| compound | space group | theory | result |
|---|---|---|---|
| CuPt₅Rh₄ | P4/mmm | DFT (r2SCAN) | Rh 4d contribution to N(E_F) in states per eV per Rh atom 1.52; Pt 5d contribution to N(E_F) in states per eV per Pt atom 0.95; Cu 3d contribution to N(E_F) in states per eV per Cu atom 0.29 |
| Sn₃Pt₂PdLa₂Ca | Amm2 | DFT (r2SCAN) | Sn 5p contribution to N(E_F) in states per eV per Sn atom 0.31 |
| Au₅Mg₄Ge | P4/mmm | DFT (r2SCAN) | Au 5d contribution to N(E_F) in states per eV per Au atom 0.054; Ge 4s contribution to N(E_F) in states per eV per Ge atom 0.031; Ge 4p contribution to N(E_F) in states per eV per Ge atom 0.49 |
| GaCu₆O₈ | Fm-3m | DFT (r2SCAN) | Cu 3d contribution to N(E_F) in states per eV per Cu atom 0.053; Ga 4s contribution to N(E_F) in states per eV per Ga atom 0.00; Ga 4p contribution to N(E_F) in states per eV per Ga atom 0.008; O 2p contribution to N(E_F) in states per eV per O atom 0.035 |
| PdPtZnGa | F-43m | DFT (r2SCAN) | Pd 4d contribution to N(E_F) in states per eV per Pd atom 0.30; Pt 5d contribution to N(E_F) in states per eV per Pt atom 0.32; Zn 3d contribution to N(E_F) in states per eV per Zn atom 0.009; Ga 4s contribution to N(E_F) in states per eV per Ga atom 0.079; Ga 4p contribution to N(E_F) in states per eV per Ga atom 0.43 |
| Mg₅Eu₃Si₅ | Pnma | DFT (r2SCAN) | Eu 5d contribution to N(E_F) in states per eV per Eu atom 0.21; Eu 4f contribution to N(E_F) in states per eV per Eu atom 0.13; Si 3p contribution to N(E_F) in states per eV per Si atom 0.095 |
| Zn₃Ce₂Ge₆ | Cmcm | DFT (r2SCAN) | Ce 5d contribution to N(E_F) in states per eV per Ce atom 0.35; Ce 4f contribution to N(E_F) in states per eV per Ce atom 0.61; Zn 3d contribution to N(E_F) in states per eV per Zn atom 0.009; Ge 4s contribution to N(E_F) in states per eV per Ge atom 0.023; Ge 4p contribution to N(E_F) in states per eV per Ge atom 0.18 |
| RhYCaGe₂ | C2/m | DFT (r2SCAN) | Ca 3d contribution to N(E_F) in states per eV per Ca atom 0.20; Y 4d contribution to N(E_F) in states per eV per Y atom 0.48; Rh 4d contribution to N(E_F) in states per eV per Rh atom 0.60; Ge 4s contribution to N(E_F) in states per eV per Ge atom 0.019; Ge 4p contribution to N(E_F) in states per eV per Ge atom 0.32 |
| Ta₅ScC₄ | C2/m | DFT (r2SCAN) | Sc 3d contribution to N(E_F) in states per eV per Sc atom 0.14; Ta 5d contribution to N(E_F) in states per eV per Ta atom 0.51; C 2p contribution to N(E_F) in states per eV per C atom 0.091 |
| Al₂Zn₂Ba₃ | Pbcm | DFT (r2SCAN) | Ba 5d contribution to N(E_F) in states per eV per Ba atom 0.76; Zn 3d contribution to N(E_F) in states per eV per Zn atom 0.011; Al 3p contribution to N(E_F) in states per eV per Al atom 0.80 |
| Ni₃MgLa₂Sb₄ | P-4m2 | DFT (r2SCAN) | La 5d contribution to N(E_F) in states per eV per La atom 0.26; La 4f contribution to N(E_F) in states per eV per La atom 0.10; Ni 3d contribution to N(E_F) in states per eV per Ni atom 0.49; Sb 5s contribution to N(E_F) in states per eV per Sb atom 0.036; Sb 5p contribution to N(E_F) in states per eV per Sb atom 0.24 |
| AuV₂C | R-3m | DFT (r2SCAN) | V 3d contribution to N(E_F) in states per eV per V atom 0.93; Au 5d contribution to N(E_F) in states per eV per Au atom 0.12; C 2p contribution to N(E_F) in states per eV per C atom 0.045 |